First-principles data

According to vdW-DF-cx, rock-salt BaSe (Fm-3m) has a νTO(Γ) of 110 cm-1. Experimentally, it has a zone-centre TO phonon of 100 cm⁻¹.